Simulation summary

Crystal & Space group & Theory & Result \\
\hline
CuHg2GaTe3S & Cm, no. 8 & PET-OMat-S (machine-learned potential) & Hill-averaged shear modulus GH 17.50 GPa; VRH-averaged elastic modulus E 46.20 GPa; ω_max(Γ) of the simulation cell 266.7 cm⁻¹; excess enthalpy over a mechanical mixture of I-42m CuHg2GaTe4 and I-42m CuHg2GaS4 15.01 meV per atom; isotropic Poisson ratio (VRH) 0.320; vL (polycrystal) 3.158 km/s \\
AgCu4Al3 & P3m1, no. 156 & MACE-MPA-0 (machine-learned potential) & Hill-averaged shear modulus GH 32.88 GPa; VRH-averaged elastic modulus E 89.24 GPa; stiffness matrix element C11 151.0 GPa; stiffness matrix element C12 86.63 GPa; stiffness matrix element C13 74.64 GPa; stiffness matrix element C33 164.0 GPa \\
RbKAuAs & Ama2 & PBEsol & Hill-averaged shear modulus GH 9.27 GPa; VRH-averaged elastic modulus E 24.29 GPa; isotropic Poisson ratio (VRH) 0.310; vL (polycrystal) 2.491 km/s; speed of sound (shear waves, polycrystal) 1.308 km/s \\
ordered Ba0.5Sr0.5ZnSn & P-3m1, no. 164 & PET-OMat-S (machine-learned potential) & Hill-averaged shear modulus GH 24.04 GPa; VRH-averaged elastic modulus E 58.37 GPa; stiffness matrix element C11 85.08 GPa; stiffness matrix element C12 15.78 GPa; stiffness matrix element C13 23.37 GPa; stiffness matrix element C33 34.70 GPa \\
Li2YRhO4 & P2/m, no. 10 & SevenNet-l3i5 (machine-learned potential) & Hill-averaged shear modulus GH 37.69 GPa; VRH-averaged elastic modulus E 99.32 GPa; isotropic Poisson ratio (VRH) 0.318; vL (polycrystal) 5.251 km/s; speed of sound (shear waves, polycrystal) 2.714 km/s; Debye temperature ΘD from the average sound velocity 407.5 K \\
RuCuZn2 & P4/mmm, no. 123 & MACE-MPA-0 (machine-learned potential) & Hill-averaged shear modulus GH 60.80 GPa; VRH-averaged elastic modulus E 160.8 GPa; stiffness matrix element C11 212.8 GPa; stiffness matrix element C12 106.2 GPa; stiffness matrix element C13 138.4 GPa; stiffness matrix element C33 169.3 GPa \\
Ta3Nb3Pt2 & R32 & PBEsol & Hill-averaged shear modulus GH 97.08 GPa; VRH-averaged elastic modulus E 255.7 GPa; stiffness matrix element C11 355.7 GPa; stiffness matrix element C12 158.1 GPa; stiffness matrix element C13 185.0 GPa; stiffness matrix element C33 325.9 GPa \\
K2NaRhH6 & P-3m1, no. 164 & HSE06 & Hill-averaged shear modulus GH 9.82 GPa; VRH-averaged elastic modulus E 24.00 GPa; stiffness matrix element C11 32.20 GPa; stiffness matrix element C12 8.35 GPa; stiffness matrix element C13 -0.38 GPa; stiffness matrix element C33 50.13 GPa \\
CaPtGeH & P4/nmm & MACE-MPA-0 (machine-learned potential) & Hill-averaged shear modulus GH 32.61 GPa; VRH-averaged elastic modulus E 83.49 GPa; stiffness matrix element C11 105.9 GPa; stiffness matrix element C12 38.03 GPa; stiffness matrix element C13 50.03 GPa; stiffness matrix element C33 82.38 GPa \\
Cu2HgSnSe2Te2 & Fmm2, no. 42 & SevenNet-0 (machine-learned potential) & Hill-averaged shear modulus GH 9.34 GPa; VRH-averaged elastic modulus E 26.22 GPa; isotropic Poisson ratio (VRH) 0.404; vL (polycrystal) 3.040 km/s; speed of sound (shear waves, polycrystal) 1.220 km/s; Debye temperature ΘD from the average sound velocity 134.8 K \\
CdHfN2 & R-3m, no. 166 & GAM & Hill-averaged shear modulus GH 56.41 GPa; VRH-averaged elastic modulus E 151.2 GPa; stiffness matrix element C11 344.6 GPa; stiffness matrix element C12 95.11 GPa; stiffness matrix element C13 76.06 GPa \\
BaLaZn2Sn2 & P-3m1 & PET-OMat-S (machine-learned potential) & Hill-averaged shear modulus GH 27.25 GPa; VRH-averaged elastic modulus E 67.16 GPa; stiffness matrix element C11 93.87 GPa; stiffness matrix element C12 16.53 GPa; stiffness matrix element C13 28.97 GPa; stiffness matrix element C33 50.03 GPa \\